Computed values

| Crystal | Space group | System | Functional | E_f(defect) at E_F = (E_V + E_C)/2 for the most favorable chemical potentials [eV] |
|---|---|---|---|---|
| luzonite-type In0.75Ga0.25As | P-43m, #215 | Zn_{Ga} | the study of a defect (r2SCAN+rVV10, against HSE06's band edges) | 0.13 |